* BiSb3Se4Te2 (space group P1), Sn substituting for Sb (site 2 of 3), 1 in 9: rVV10 substitution energy -0.19 eV
* AuPt5 (space group P4/mmm, #123), Ni-for-Pt substitution (site 3 of 3), 1 out of 20: DFT (r2SCAN) substitution energy -0.34 eV
* Cu2Au3 (space group I4/mmm, #139), Fe-for-Cu substitution, 1 out of 10: DFT-PBEsol substitution energy 0.78 eV
* Ta2ZrBa3O9 (space group P4/mmm, #123), Cl-for-O substitution (site 2 of 4), 1 out of 18: DFT (r2SCAN) substitution energy 4.85 eV
* Sn2Ba3O7 (space group Cmmm, #65), S-for-O substitution (site 4 of 4), 1 out of 14: DFT-PBEsol substitution energy 1.23 eV
* Cu4ZrMg3 (space group R-3m, #166), Sc-for-Zr substitution, 1 out of 4: rev-vdW-DF2 (remark: doubtful: it includes the strain energy of another functional's geometry) substitution energy -0.33 eV
* CdHg3ZnSe5 (space group Imm2), Cl substituting for Se (site 4 of 5), 1 in 15: DFT (r2SCAN) substitution energy -0.06 eV
* In3GaAl4P8 (space group P3m1), B substituting for Al (site 2 of 4), 1 in 12: DFT (LDA) (remark: doubtful: it includes the strain energy of another functional's geometry) substitution energy 2.04 eV